| Compound | Symmetry | Method | Result |
|---|---|---|---|
| tetragonal CrLuO4 | I4122 | r2SCAN+U shifted to the HSE06 gap | ordinary index n_o at 589 nm (E ⊥ c) 2.82; index of refraction for c-polarized light (589 nm) 2.81 |
| MgPaI6 | C2/m | r2SCAN+rVV10 shifted to the HSE06 gap | refractive index n_b at 589 nm 2.03; index of refraction at 589 nm for light polarized 53° from the c-axis 2.09; refractive index n at 34° from [100] (λ = 589 nm) 2.11 |
| monoclinic C12H10N4O2 | C2/c | r2SCAN+rVV10 shifted to the HSE06 gap | index of refraction at 589 nm for light polarized 24° from the c-axis 1.64; refractive index n_b at 589 nm 1.82; refractive index n at 30° from [100] (λ = 589 nm) 2.00 |
| C16H6O8Pb2 | C2/m | r2SCAN+rVV10 shifted to the HSE06 gap | refractive index n at 9° from [100] (λ = 589 nm) 1.74; refractive index n_b at 589 nm 2.19; RI at 589 nm (close to the ab-plane normal) 2.31 |
| C8H10CuN6S2 | P-1 | r2SCAN+rVV10 shifted to the HSE06 gap | refractive index n at 29° from [100] (λ = 589 nm) 1.67; index of refraction at 589 nm for light polarized 49° from the c-axis 1.87; RI at 589 nm (vibration direction 24° from b) 1.99 |
| trigonal ScSrLiCl6 | P-31c | r2SCAN+rVV10 shifted to the HSE06 gap | ordinary index n_o at 589 nm (E ⊥ c) 1.77; index of refraction for c-polarized light (589 nm) 1.76 |
| orthorhombic FeHfH3 | Cmcm | r2SCAN shifted to the HSE06 gap | index of refraction along a at a wavelength of 589 nm 4.37; refractive index n_b at 589 nm 3.98; index of refraction for c-polarized light (589 nm) 4.01 |
| orthorhombic WRb2F8 | Imm2 | r2SCAN shifted to the HSE06 gap | index of refraction along a at a wavelength of 589 nm 1.55; refractive index n_b at 589 nm 1.56; index of refraction for c-polarized light (589 nm) 1.52 |
| monoclinic UScSr2S6 | P21/c | r2SCAN shifted to the HSE06 gap | refractive index n at 5° from [100] (λ = 589 nm) 2.61; refractive index n_b at 589 nm 2.64; RI at 589 nm (close to the ab-plane normal) 2.64 |
| zircon-type scandium orthoarsenate | I41/amd | r2SCAN shifted to the HSE06 gap | ordinary index n_o at 589 nm (E ⊥ c) 1.88; index of refraction for c-polarized light (589 nm) 2.00 |
| monoclinic C14H10FNO2 | P21 | r2SCAN+rVV10 shifted to the HSE06 gap | refractive index n at 36° from [100] (λ = 589 nm) 1.54; refractive index n_b at 589 nm 2.10; index of refraction at 589 nm for light polarized 32° from the c-axis 2.17 |
| rhombohedral Cu3Rb3As2 | R-3m | r2SCAN+rVV10 shifted to the HSE06 gap | ordinary index n_o at 589 nm (E ⊥ c) 3.28; index of refraction for c-polarized light (589 nm) 2.82 |
| C8H12B2N4O5 | P21212 | r2SCAN+rVV10 shifted to the HSE06 gap | index of refraction along a at a wavelength of 589 nm 1.80; refractive index n_b at 589 nm 1.80; index of refraction for c-polarized light (589 nm) 1.56 |
| orthorhombic VK4P2S9 | Pna21 | r2SCAN+rVV10 shifted to the HSE06 gap | index of refraction along a at a wavelength of 589 nm 2.25; refractive index n_b at 589 nm 2.28; index of refraction for c-polarized light (589 nm) 2.12 |
| C8H12I2N4Se2 | P-1 | r2SCAN+rVV10 shifted to the HSE06 gap | index of refraction at 589 nm for light polarized 10° from the c-axis 1.95; principal refractive index at 589 nm (axis close to the bc-plane normal) 1.97; principal refractive index at 589 nm approximately along b* 2.53 |
| monoclinic Mo2Ca3Si4O14 | C2/c | r2SCAN+U shifted to the HSE06 gap | principal refractive index at 589 nm (axis close to the bc-plane normal) 1.84; refractive index n_b at 589 nm 1.87; index of refraction at 589 nm for light polarized 10° from the c-axis 1.92 |
| Cs2K3PuO6 | C2/m | r2SCAN shifted to the HSE06 gap | index of refraction at 589 nm for light polarized 27° from the c-axis 1.92; refractive index n at 49° from [100] (λ = 589 nm) 1.94; refractive index n_b at 589 nm 1.94 |
| tetragonal ordered Ba0.5Ca0.5Te | I41/amd | r2SCAN shifted to the HSE06 gap with spin–orbit coupling | ordinary index n_o at 589 nm (E ⊥ c) 2.60; index of refraction for c-polarized light (589 nm) 2.61 |
| monoclinic RbCsSiO2S | C2/m | r2SCAN+rVV10 shifted to the HSE06 gap | refractive index n_b at 589 nm 1.70; RI at 589 nm (close to the ab-plane normal) 1.72; refractive index n at 7° from [100] (λ = 589 nm) 1.80 |
| CrSbF4 | Pmn21 | r2SCAN+U shifted to the HSE06 gap | index of refraction along a at a wavelength of 589 nm 1.92; refractive index n_b at 589 nm 3.50; index of refraction for c-polarized light (589 nm) 3.46 |
| monoclinic RbInS2O8 | C2/m | r2SCAN shifted to the HSE06 gap | refractive index n at 18° from [100] (λ = 589 nm) 1.57; refractive index n_b at 589 nm 1.58; index of refraction at 589 nm for light polarized 12° from the c-axis 1.60 |
| CsKCo2Cl8 | P-1 | r2SCAN+U+rVV10 shifted to the HSE06 gap | RI at 589 nm (vibration direction 55° from b) 1.88; index of refraction at 589 nm for light polarized 37° from the c-axis 1.91; RI at 589 nm (vibration direction 48° from b) 1.92 |
| trigonal Li14P2O3N6 | P-3 | r2SCAN shifted to the HSE06 gap | ordinary index n_o at 589 nm (E ⊥ c) 1.91; index of refraction for c-polarized light (589 nm) 1.81 |
| CaBiVO5 | P21/c | r2SCAN shifted to the HSE06 gap | principal refractive index at 589 nm (axis close to the bc-plane normal) 2.02; index of refraction at 589 nm for light polarized 6° from the c-axis 2.07; refractive index n_b at 589 nm 2.09 |
| monoclinic GaSiTe3 | C2/m | r2SCAN+rVV10 shifted to the HSE06 gap | refractive index n at 8° from [100] (λ = 589 nm) 3.34; RI at 589 nm (close to the ab-plane normal) 3.89; refractive index n_b at 589 nm 3.92 |
| K2BaGeO4 | I-4 | r2SCAN shifted to the HSE06 gap | ordinary index n_o at 589 nm (E ⊥ c) 1.69; index of refraction for c-polarized light (589 nm) 1.68 |
| triclinic PdN4H6O4 | P-1 | r2SCAN+rVV10 shifted to the HSE06 gap | refractive index n at 58° from [100] (λ = 589 nm) 1.62; refractive index n_b at 589 nm 1.94; index of refraction at 589 nm for light polarized 31° from the c-axis 2.02 |
| LiSGaF (GaSrLiF6) | P-31c | r2SCAN shifted to the HSE06 gap | ordinary index n_o at 589 nm (E ⊥ c) 1.42; index of refraction for c-polarized light (589 nm) 1.43 |
| rhombohedral TlLi2SbBr6 | R-3 | r2SCAN+rVV10 shifted to the HSE06 gap | ordinary index n_o at 589 nm (E ⊥ c) 2.25; index of refraction for c-polarized light (589 nm) 2.28 |
| monoclinic Pu2ScK3S6 | C2/m | r2SCAN+rVV10 shifted to the HSE06 gap | RI (λ = 589 nm, ⊥ ab plane) 2.12; index of refraction along a at a wavelength of 589 nm 2.41; refractive index n_b at 589 nm 2.45 |
| Cs3Na(O2)4 | I-42m | r2SCAN shifted to the HSE06 gap | ordinary index n_o at 589 nm (E ⊥ c) 1.57; index of refraction for c-polarized light (589 nm) 1.60 |
| orthorhombic NH4TiOF3 | Pma2 | r2SCAN+rVV10 shifted to the HSE06 gap | index of refraction along a at a wavelength of 589 nm 2.03; refractive index n_b at 589 nm 1.69; index of refraction for c-polarized light (589 nm) 1.60 |